Calculated properties

compound, symmetry, functional, elastic Debye temperature [K], lab value
tetragonal KIn₄I₅, No. 87, PBEsol, 116.1, -
tetragonal TaRu₂Pt, No. 119, PBEsol, 438.8, -
orthorhombic TiRh₅, No. 65, PBEsol, 500.5, -
orthorhombic Y₂Ni₂Cu, No. 71, HSE06, 235.8, -
trigonal ordered Rb₀.₅K₀.₅ZnSb, No. 164, PBEsol, 222.1, -
hexagonal CsScO₂, No. 194, r2SCAN, 418.0, -
Y6LuScO2, Fm-3m, SevenNet-l3i5 (machine-learned potential), 265.4, -
AgPS, Pnma, PBEsol, 258.5, -
tetragonal ScSi₂TaO₈, No. 82, PBEsol, 669.4, -
SrIn2Se4, I422, BEEF-vdW, 178.4, -
orthorhombic cadmium oxide, No. 36, PBEsol, 209.6, "CdO (cubic, Fm-3m): Debye temperature = 415 K"
tetragonal Ag₂TeI₄, No. 87, AM05, 87.01, -
triclinic Hf₂Nb₅VS₁₂, No. 1, MACE-MPA-0 (machine-learned potential), 290.1, -
rhombohedral KTlGe₂Br₆, No. 146, PBEsol, 117.8, -
tetragonal ScPt₂Ga, No. 123, HSE06, 277.9, -
rhombohedral CaCuZn₂, No. 160, PBEsol, 289.2, -